Calculations on KLi2BN2 (I4/mmm, no. 139) with r2SCAN meta-GGA yield a lattice constant a of 3.913 Å, a cell parameter along the c axis of 9.108 Å, a calculated density of 2.186 g/cm^3 and an average nearest-neighbor distance of 1.854 Å. Calculations on Y2HfTi3Ir4 (C222, no. 21) (+0.8% strain applied along the [100] axis) with r2SCAN meta-GGA yield a lattice constant a of 6.105 Å, a b lattice parameter of 10.75 Å, a cell parameter along the c axis of 6.056 Å, a calculated density of 10.60 g/cm^3, an average nearest-neighbor distance of 2.683 Å and a d_min(Hf–first shell) of 2.616 Å. Calculations on Al3P2As (I-4m2, no. 119) ((110) plane strained biaxially by +1%) with GGA-PBEsol yield a lattice constant a of 3.918 Å, a cell parameter along the c axis of 16.77 Å, a calculated density of 2.810 g/cm^3, an average nearest-neighbor distance of 2.397 Å, a d_min(Al–first shell) of 2.387 Å and a maximum first-shell Al–neighbour separation r_max of 2.446 Å. With GGA-PBEsol, we obtain for Mg2CdSe3 (Cc, no. 9) a lattice constant a of 7.326 Å, a b lattice parameter of 12.69 Å, a cell parameter along the c axis of 7.337 Å, a calculated density of 4.114 g/cm^3, an average nearest-neighbor distance of 2.579 Å and a conventional unit cell angle β of 109.6 °.